## film of PtTe₂(0001) on MoSe₂(0001)
r2SCAN+rVV10 results
remark: this method failed a lab check: work of separation
separation work: 0.303 J m-2